Computed values

formula; space group; system; functional; calculated bandgap [eV]; experiment
HfZrO4; P-4m2; -; HSE06@PBE; 6.2; -
TlAlCO; P63mc; -; HSE; 0.5; -
tetragonal Cd5Se2Te3; I-4m2, tetragonal; -; HSEsol; 1.3; CdSe0.4Te0.6 (alloy): band gap 1.32 eV (minimum of gap versus composition)
tetragonal SrSnHf2O6; P4/mmm, tetragonal; at 6 GPa; HSE06@PBE; 4.2; -